compound  case  functional  remark  result
amorphous InGaZnO_x (In/Ga/Zn molar ratio 1/1/2)  O atom (bonded to 2 In, 1 Ga and 1 Zn at 1.78 to 2.31 Å), pristine, quenched model 6  LAK on r2SCAN geometries  such values missed their lab check; a learned potential made the glass  ¹⁷O quadrupolar coupling constant C_Q -3.21 MHz
amorphous SiO$_{2}$ film surface with an areal OH density of 4.1/nm²  reaction [C2H3O2]* + MoCl5 → Cl* + [C2H3O2]MoCl4 at a full inhibitor layer of acetic acid (bound by AcOH + OH* → C2H3O2* + H2O; 3.4 per nm²), less one molecule per cell,, in-plane cell area 1.45 nm², pressure of the gas 10 Pa  transition-state theory on r2SCAN+rVV10  not checked against measurements; an unconfirmed saddle; one patch of a glass that a learned potential made; the slab has a lower form; with estimated vibrations  log10(A / s⁻¹) for the reaction from the adsorbed state at 400 °C 13.2; decadic logarithm of the rate coefficient in s⁻¹ for reaction out of the adsorbed state at 400 °C 0.4